{"formula": "threefold-coordinated As with a dangling bond (bonded to one Al, one Ga and one In) near the interface of Al2O3 on As-terminated (001) In0.5Ga0.5As", "case": "1.1 Å into the In0.5Ga0.5As from interface 1, the upper As-terminated (001) face of In0.5Ga0.5As against Al2O3, total charge 0, reaction: As-H → bare As + H in a nearby bond", "xc": "RPBE", "remark": "one path at one site in one model; the bonds that change differ from those named; not checked against measurements", "forward barrier [eV]": 1.08, "reverse barrier [eV]": 0.32, "reaction energy (final less initial state) [eV]": 0.76}
{"formula": "SiClF on the Si-terminated (111) surface of C54-phase TiSi2", "xc": "rev-vdW-DF2", "shortest bond from adsorbate Si to surface Ti [Å]": 2.48, "shortest bond from adsorbate Si to surface Si [Å]": 2.57, "F-Si bond length within the adsorbate [Å]": 1.62, "Si-Cl bond length within the adsorbate [Å]": 2.09}
{"formula": "H3PO4-promoted Si–N hydrolysis of the silicon nitride model cluster Si(NHSiH3)2(NH2)-NH2 in water", "case": "3 extra explicit H2O, [etchant] = 1 M, associative pathway", "xc": "LC-ωPBE-D3(BJ)/SMD//B3LYP-D4", "remark": "this method missed its lab check", "Gibbs energy of the third intermediate relative to the separated reactants (adduct, 25 °C) [kJ/mol]": -29.9, "Gibbs energy of the fourth transition state relative to the separated reactants (H transfer, 25 °C) [kJ/mol]": -35.3, "Gibbs energy of the fourth intermediate relative to the separated reactants (adduct, 25 °C) [kJ/mol]": -42.9, "Gibbs energy of the fifth transition state relative to the separated reactants (Si-O breaks, 25 °C) [kJ/mol]": -11.1, "Gibbs energy of the fifth intermediate relative to the separated reactants (adduct, 25 °C) [kJ/mol]": -55.9, "Gibbs energy of the sixth transition state relative to the separated reactants (Si-N breaks, 25 °C) [kJ/mol]": -19.8}
{"formula": "an adatom of Bi on free-standing monolayer 1T-PtSe2", "xc": "r²SCAN+rVV10", "remark": "depends on the cell's size; not checked against measurements", "binding energy of the free neutral atom to the sheet (positive if bound) [eV]": 0.97}
{"formula": "interstitial H in amorphous In-Ga-Zn oxide (In:Ga:Zn = 2:1:2)", "case": "mean over sites", "xc": "DD-PBE0", "remark": "a learned potential made the glass; not checked against measurements; only 4 of 28 sites gave a value; in r2SCAN it would probably ionise first at some sites; a larger cell would probably lower r2SCAN's barrier at most sites", "lowest single-hop barrier (charge -1, from H on metal to a hydroxyl) [eV]": 1.62}
{"formula": "Al(C2H5)Cl* → Al(C2H5)* + Cl* on the Al-terminated Al3Ti(110) surface", "xc": "rev-vdW-DF2", "Al-Cl distance in the transition state (breaking bond) [Å]": 3.29, "magnitude of the transition state's imaginary frequency (rigid slab) [cm-1]": 54, "net Bader charge on the adsorbate in the transition state [e]": -0.82, "zero-point correction to the forward barrier [eV]": -0.01}
{"formula": "the reaction SiF3N(CH3)2* → SiF2N(CH3)2* + F* on Ni-terminated δ-Ni2Si(100) (axes b < a < c)", "xc": "rev-vdW-DF2", "remark": "not checked against measurements", "reaction energy (each species adsorbed separately) [eV]": -0.13}
{"formula": "perovskite BaTiO3 with 1 Y for Ti and 1 F for O in 8 formula units", "case": "lowest arrangement found, stress-free, space group P1, pseudocubic axes a ≤ b ≤ c", "xc": "PBEsol on r²SCAN+rVV10 geometries", "remark": "not checked against measurements", "mean Born effective charge of F along a [e]": -1.18, "mean Born effective charge of F along b [e]": -1.33, "mean Born effective charge of F along c [e]": -2.48}
{"formula": "Si(111), with one CH3 on each top Si atom", "case": "etch step (*Si)3Si(CH3) + H2O(g) + H2O(g) → (*Si)2Si(CH3)(OH) + *SiH + H2O(g) (H2O breaking the Si-Si back bond, with a second H2O as the proton's relay), 1.15 nm² cell", "xc": "HSE06-D3(BJ)//r²SCAN+rVV10", "remark": "r2SCAN+rVV10 missed its lab check on barriers; a higher saddle may lie on the way; the saddle covers only a later part of the step", "activation barrier (from the adsorbed state) [eV]": 3.78, "transition-state energy (relative to the separated reactants) [eV]": 3.33}
{"formula": "Ru(0001) (clean) vs. a-Al2O3 (7.2 OH nm⁻²)", "case": "initial uptake of trimethylaluminium after the inhibitor acetic acid (100 Pa; a full layer wherever it stays), p_precursor = 10 Pa", "xc": "transition-state theory on rev-vdW-DF2//r²SCAN+rVV10 (no better than guessing on published processes)", "remark": "this method missed its lab check on sticking probabilities; first steps on ideal surfaces, not a film's selectivity; one patch of a glass that a learned potential made; the slab has a lower form; this approach missed its lab check on selectivity; uptake on Al2O3 is rough; uptake on Ru(0001) may be too low", "log10 of the uptake rate on Ru(0001) over that on Al2O3 (150 °C)": -9.4, "log10 of the uptake rate on Ru(0001) over that on Al2O3 (250 °C)": -7.5, "log10 of the uptake rate on Ru(0001) over that on Al2O3 (350 °C)": -6.2}
{"formula": "AlH3(N(CH3)3) adsorbed on Ru(0001)", "xc": "detailed balance with unit sticking on RPBE//rev-vdW-DF2", "remark": "the same calculation in rev-vdW-DF2 missed its lab check on binding energies", "log10 of the desorption rate constant in s⁻¹ (200 °C)": -14.0, "log10 of the desorption rate constant in s⁻¹ (300 °C)": -8.5, "log10 of the desorption rate constant in s⁻¹ (400 °C)": -4.7}
{"formula": "the intermediate in the aqueous cleavage of the Ge-Si bond of Ge(SiH3)(OH)2-SiH3 (a cluster model of SiGe) by water (helped by H3PO4)", "case": "3 further explicit waters, etchant at 1 mol/L, direct path with no adduct; at this point: with the bond broken and a new group on the center", "xc": "ωB97M-V/SMD//B3LYP-D4", "intrinsic atomic orbital charge on the central Ge [e]": 1.33, "intrinsic atomic orbital charge on the leaving Si [e]": -0.25}
{"formula": "β-silicon nitride", "sg": "No. 176", "case": "As-for-N substitution, N site type: 3 × Si at mean 1.73 Å, spin polarization 1 μB at q = +1 and 0 μB at q = 0, metastable minimum used for q = 0", "xc": "DD-r²SCAN", "remark": "one charge is never the lowest (negative U); such values missed their lab check", "vertical emission energy if radiative (electron capture at charge +1) [eV]": 3.21, "vertical photoionization energy (electron release from charge 0) [eV]": 4.81, "vertical emission energy if radiative (hole capture at charge 0) [eV]": 2.14, "vertical photoionization energy (hole release from charge +1) [eV]": 3.74}
{"formula": "thermally driven ALD of Al3Ta on (110)-oriented, Al-terminated Al3Ta with the pulse sequence TaCl5 → AlH3(N(CH3)3)", "case": "doses: 10 Pa for 2 s then 100 Pa for 10 s, with 5 s purges", "xc": "a mean-field microkinetic model on rev-vdW-DF2 (worse than guessing on published processes)", "remark": "this model missed its lab check; some by-products' volatility is assumed; whether it grows is reversed if a metal atom can join or leave the film with one halogen; saturation is unsure, as dense layers rebuild the surface; by-products leave only because the model's crowding weakens their binding; the cycles deposit an excess of the co-reactant's metal, off the film's composition; the amount may depend on the film's assumed reach; the co-reactant alone keeps depositing its own metal", "net Al growth per cycle (200 °C) [atoms/nm²]": 520, "net Ta growth per cycle (200 °C) [atoms/nm²]": 8.9, "net Al growth per cycle (300 °C) [atoms/nm²]": 66000, "net Ta growth per cycle (300 °C) [atoms/nm²]": 9.9, "net Al growth per cycle (400 °C) [atoms/nm²]": 1.2e+06, "net Ta growth per cycle (400 °C) [atoms/nm²]": 15}
{"formula": "N_O with an additional F near the a-SiO2/a-InGaZnO4 interface, model 2", "case": "at a depth of 3.5 Å in amorphous InGaZnO4 from interface 1", "xc": "HSE06", "remark": "one site in one model", "net spin moment (charge state -2) [μB]": 0.00}
{"formula": "GaP (gallium(III) phosphide)", "case": "Cr at an interstitial site", "xc": "DD-RSH-CAM", "remark": "a lower state may be missing; this method missed its lab check", "lowest stable charge [e]": 0.00}
{"formula": "a-InGaO (In:Ga = 1:1)", "case": "O atom (bonded to 4 In at 2.17 to 2.31 Å), quenched sample no. 4, free of defects", "xc": "HSE06 on r²SCAN geometries", "remark": "such values missed their lab check; a learned potential made the glass", "quadrupole coupling C_Q of ¹⁷O [MHz]": -1.83}
{"formula": "amorphous InGaZnO4 with 6.9 OH per nm²", "case": "reaction OH* + N2H4 → NHNH2* + H2O (surface group's replacement), 1.16 nm² cell", "xc": "HSE06-D3(BJ)//r²SCAN+rVV10", "remark": "not checked against measurements; one patch of a glass that a learned potential made", "adsorption energy before reaction (negative if bound) [eV]": -1.25, "reaction energy (from the separated reactants to the separated products) [eV]": -0.14, "reaction energy (from the separated reactants to the adsorbed products, before desorption) [eV]": -1.00, "desorption energy of the gaseous product [eV]": 0.87}
{"formula": "*TiNF2 → *TiNF + *F on the N/Ti-terminated TiN(100) facet", "xc": "RPBE//rev-vdW-DF2", "activation barrier from the adsorbed reactant [eV]": 2.01}
{"formula": "In3AlAs4", "sg": "No. 215", "case": "Sn-for-Al substitution, chemically ordered alloy", "xc": "HSE06", "remark": "this method missed its lab check", "highest stable charge [e]": 1, "lowest stable charge [e]": 0.00}
{"formula": "CHCHCH adsorbed on Si-terminated hexagonal MoSi2(10-11)", "xc": "optB88-vdW//rev-vdW-DF2", "remark": "the same calculation in rev-vdW-DF2 missed its lab check", "formation energy (against CH4(g) and H2(g)) [eV]": 2.32}
{"formula": "an isolated pair of neutral Ag and Te atoms", "case": "lowest electronic state found, head-on collision, by centre-of-mass energy", "xc": "scalar-relativistic r²SCAN", "remark": "not checked against measurements", "distance of closest approach (at 1000 eV) [Å]": 0.723, "distance of closest approach (at 3000 eV) [Å]": 0.523}
{"formula": "dissociative ionization of gaseous SiF3(NCO) into SiF2(NCO) + F⁺ + 2 e⁻ by electron impact", "xc": "B2GP-PLYP-D3(BJ)//ωB97X-D3(BJ)", "remark": "not checked against measurements", "thermochemical threshold energy at 0 K [eV]": 24.31}
{"formula": "Cl on O's site in amorphous In-Ga-Zn oxide (In:Ga:Zn = 1:4:1)", "case": "at an O site originally bonded to Zn at 1.96 Å, Zn at 1.98 Å, Ga at 2.02 Å, In at 2.17 Å, Fermi level at the conduction band minimum, against ½Cl2 and ½O2", "xc": "HISS", "remark": "a learned potential made the glass; not checked against measurements; one site in one model", "formation energy (charge +1) [eV]": 2.94, "formation energy (charge -1) [eV]": 3.37}
{"formula": "solid Hf(C7H7)(C5H5) (C7H7 has SMILES C1=CC=C[CH-]C=C1)", "case": "molecular crystal, space group Pnma, 4 formula units per primitive cell, hypothetical packing copied from the Zr analogue", "xc": "rev-vdW-DF2", "mean Hf-C bond length [Å]": 2.374, "shortest intermolecular C-H contact [Å]": 2.54, "shortest intermolecular H-H contact [Å]": 2.34, "shortest intermolecular C-C contact [Å]": 3.57}
{"formula": "NaTl-type LiCd", "measured": "a = 6.687 Å (B32 (NaTl type))", "xc": "RPBE", "lattice constant a [Å]": 6.848}
{"formula": "Mo5Si3 (pentamolybdenum trisilicide)", "sg": "No. 140", "case": "Cl at an interstitial site", "xc": "r²SCAN", "remark": "not checked against measurements; a host atom left its site as it relaxed", "formation energy relative to that of Cl's most stable site (extreme Mo-rich limit, where a native defect costs no energy) [eV]": 3.64, "formation energy relative to that of Cl's most stable site (extreme Si-rich limit, where a native defect costs no energy) [eV]": 3.50, "formation energy relative to that of Cl's most stable site (chemical potentials midway between their two extremes) [eV]": 2.97}
{"formula": "Mo(110) surface with a 1/2 ML (2×1) oxygen overlayer in threefold sites", "case": "surface Mo atom (bonded to 2 O and 10 Mo, and to I of the adsorbate; 1.1 Å below the adsorbate-free surface's top heavy atom) beside intact adsorbed EtI, coverage 0.89 × 10¹⁴ cm⁻²", "xc": "RPBE ΔSCF on r²SCAN+rVV10 geometries", "remark": "its lab check passed, but had no case like this", "core-level Mo 3d5/2 binding energy (from the Fermi level, calibrated to one measured line) [eV]": 228.27, "core-level Mo 3d5/2 binding-energy shift (relative to the substrate's own line) [eV]": 0.37}
{"formula": "a-GaZnO (Ga:Zn = 1:1)", "case": "Zn atom (bonded to 3 O; to 4 O without the defect; 2.58 Å from the defect) at an O vacancy holding two H (charge +2; as one H on metal and a hydroxyl; the missing O was bonded to 2 Ga and 2 Zn; nearest metals Ga at 1.8 Å, Zn at 2.6 Å, Zn at 2.9 Å, Ga at 3.0 Å and Zn at 3.1 Å)", "xc": "HSE06 on r²SCAN geometries", "remark": "such values missed their lab check; a learned potential made the glass", "quadrupole coupling C_Q of ⁶⁷Zn [MHz]": 51.7}
{"formula": "amorphous oxide with a metal composition of In:Ga:Zn = 3:1:1", "case": "In atom (bonded to 6 O; 3.74 Å from the defect) at an O vacancy holding one H (charge +1; as H on metal; the missing O was bonded to 2 In and 2 Zn; nearest metals Zn at 2.0 Å, In at 2.1 Å, In at 2.4 Å, Zn at 2.6 Å and Zn at 3.1 Å)", "xc": "r²SCAN", "remark": "such values missed their lab check, which had only other elements; a learned potential made the glass", "quadrupole coupling C_Q of ¹¹⁵In [MHz]": -281, "field-gradient asymmetry η": 0.52}
{"formula": "the gas-phase reaction Zr(OMe)3(OEt) → ZrH(OMe)3 + MeCHO", "xc": "transition-state theory on ωB97M-V", "remark": "not checked against measurements; the saddle lies below the separated products", "log10 of the high-pressure rate constant in s⁻¹ (200 °C)": -9.4, "log10 of the high-pressure rate constant in s⁻¹ (300 °C)": -5.4, "log10 of the high-pressure rate constant in s⁻¹ (400 °C)": -2.5}
{"formula": "bixbyite indium sesquioxide", "sg": "No. 206", "case": "O–Hf defect pair (O_i–Hf_In), charge -1, on the In site with 6 O at 2.13 to 2.23 Å, atom: O with 1 Hf at 2.02 Å, 3 In at 2.14 to 2.38 Å and 4 O at 2.46 to 2.58 Å, part of the defect", "xc": "HSE06 ΔSCF on r²SCAN geometries", "remark": "such values missed their lab check", "core-level O 1s binding-energy shift (relative to the perfect crystal) [eV]": -1.47}